Crystal & Case & Theory & Remark & ¹⁷O C_Q [MHz] & Asymmetry parameter η of the electric field gradient tensor \\
\hline
am-InGaZnO4 & O atom (bonded to 1 In and 3 Zn; 3.50 Å from the defect) at interstitial H (charge +1; as a hydroxyl; nearest metals Zn at 2.4 Å, Zn at 2.5 Å, Zn at 2.5 Å, In at 2.7 Å and Ga at 2.9 Å) & DFT-r2SCAN & such values missed their lab check; a learned potential made the glass & -2.31 & 0.42 \\